Task: estimate the PET-MAD-S 1.6 (machine-learned potential) result for neutral antisite Pd on the Te sublattice (PdTe) (site 1 of 2) in PdSrTe [P-6m2, no. 187] (36-atom cell, from the pure elements).
Answer: formation energy E_f 3.0 eV